Crystal & Space group & System & Theory & Remark & Result \\
\hline
MnNi₄Au & P1̄, triclinic & - & HSE06 & not the ground state & DOS within ~0.4 eV of EF 0.289 states/eV per atom; DOS spin polarization near EF -22.06 %; highest spin magnetic moment among all atomic sites 4.223 Bohr magnetons \\
Pd₃O₈ & R3̄, rhombohedral & - & vdW-DF2 & - & DOS within ~0.4 eV of EF 0.514 states/eV per atom \\
Mg₄Zr₄Pd₇Pt & Cm, monoclinic & - & optPBE-vdW & - & DOS within ~0.4 eV of EF 0.620 states/eV per atom \\
Y₄SnPTe₂ & Imma, orthorhombic & C2/m order with 62% unlike pairs & LDA & - & DOS within ~0.4 eV of EF 0.296 states/eV per atom \\
La₄Al₃ & R3̄, rhombohedral & - & r²SCAN & - & DOS within ~0.4 eV of EF 0.916 states/eV per atom; Hill-averaged shear modulus GH 18.54 GPa; aggregate Young's modulus Y (VRH) 49.04 GPa; c11 77.68 GPa; c12 38.35 GPa; c13 23.26 GPa \\
Co₅NiAl₆ & Cmmm, orthorhombic & - & PBEsol & - & DOS within ~0.4 eV of EF 0.562 states/eV per atom \\
FeCoSi & Pnma, orthorhombic & at 10 GPa & HISS & doubtful: the cells may be in different spin or electronic states, so their differences needn't come from the stated change & DOS within ~0.4 eV of EF 0.234 states/eV per atom; DOS spin polarization near EF -7.26 %; highest spin magnetic moment among all atomic sites 2.541 Bohr magnetons \\
ZrTiN2 & C2 & -4.5% biaxial strain in the (010) plane, other dimensions held & LDA & - & DOS within ~0.4 eV of EF 0.353 states/eV per atom \\
ordered SnCd₃Se₃Te₀.₅S₀.₅ & Imm2, orthorhombic & - & optPBE-vdW & - & DOS within ~0.4 eV of EF 0.156 states/eV per atom \\
SnAl2GeP4 & Amm2 & Amm2 order with 100% unlike pairs & LDA & - & DOS within ~0.4 eV of EF 0.249 states/eV per atom \\
C₂₀H₁₆Br₄FeS₈Se₈ & P1̄, triclinic & - & LDA & - & DOS within ~0.4 eV of EF 0.118 states/eV per atom; DOS spin polarization near EF -40.92 %; highest spin magnetic moment among all atomic sites 3.490 Bohr magnetons \\
W₆CoMn₂Ni₃ & P4mm, tetragonal & on the lattice of Fe6CoMn2Ni3 & MGGAC & - & DOS within ~0.4 eV of EF 0.709 states/eV per atom \\
Zr6CN5 & C2/m & +2% uniaxial strain along [010] & LDA & - & DOS within ~0.4 eV of EF 0.293 states/eV per atom \\
La₃FeAl₂O₉ & Cmmm, orthorhombic & +0.8% uniaxial strain along [010] & PBEsol & - & DOS within ~0.4 eV of EF 0.209 states/eV per atom; DOS spin polarization near EF -77.36 %; highest spin magnetic moment among all atomic sites 1.052 Bohr magnetons \\
Ti₄BC & Imma, orthorhombic & at 4 GPa & r²SCAN & - & DOS within ~0.4 eV of EF 0.626 states/eV per atom \\
MgMnRh₂ & R3̄m, rhombohedral & - & HSE06 & - & DOS within ~0.4 eV of EF 0.346 states/eV per atom; highest spin magnetic moment among all atomic sites 4.275 Bohr magnetons \\